Simulation summary

Ti5Zn (P-62m, hexagonal) | r2SCAN | reflectivity at 450 nm 54 % | reflectivity at 550 nm 58 % | reflectivity at 633 nm 59 % | reflectivity at 650 nm 60 %
Ti2MoC3 (Pnma, orthorhombic) | r2SCAN | reflectivity at 450 nm 46 % | reflectivity at 550 nm 41 % | reflectivity at 633 nm 41 % | reflectivity at 650 nm 41 %
Mg6CuGa (I4/mmm, tetragonal) | r2SCAN | reflectivity at 450 nm 88 % | reflectivity at 550 nm 87 % | reflectivity at 633 nm 87 % | reflectivity at 650 nm 86 %
Ag2GaAl (C2/c) | r2SCAN | reflectivity at 450 nm 74 % | reflectivity at 550 nm 72 % | reflectivity at 633 nm 72 % | reflectivity at 650 nm 72 %
LaMgPt2Ge2 (P-3m1) | r2SCAN | reflectivity at 450 nm 41 % | reflectivity at 550 nm 41 % | reflectivity at 633 nm 44 % | reflectivity at 650 nm 46 %
ordered Zr0.5Ti0.5Pd7 (P4/mmm, tetragonal) | r2SCAN | reflectivity at 450 nm 59 % | reflectivity at 550 nm 62 % | reflectivity at 633 nm 62 % | reflectivity at 650 nm 62 %
BaSc2Bi2 (I4/mmm, tetragonal) | r²SCAN+rVV10 | reflectivity at 450 nm 34 % | reflectivity at 550 nm 37 % | reflectivity at 633 nm 38 % | reflectivity at 650 nm 37 %
CaSnP (P4/nmm, tetragonal) | r²SCAN+rVV10 | reflectivity at 450 nm 35 % | reflectivity at 550 nm 41 % | reflectivity at 633 nm 38 % | reflectivity at 650 nm 35 %
AgBiTe2 (R-3m, rhombohedral) | r²SCAN+rVV10 | reflectivity at 450 nm 77 % | reflectivity at 550 nm 75 % | reflectivity at 633 nm 73 % | reflectivity at 650 nm 73 %
TbNi2Ge2 (I4/mmm, tetragonal) | r2SCAN | reflectivity at 450 nm 40 % | reflectivity at 550 nm 38 % | reflectivity at 633 nm 41 % | reflectivity at 650 nm 43 %
TaFe3B2 (P6/mmm, hexagonal) | r2SCAN | reflectivity at 450 nm 53 % | reflectivity at 550 nm 52 % | reflectivity at 633 nm 53 % | reflectivity at 650 nm 55 %
Mg8InSn4 (Pm-3m, cubic) | r2SCAN | reflectivity at 450 nm 65 % | reflectivity at 550 nm 55 % | reflectivity at 633 nm 57 % | reflectivity at 650 nm 56 %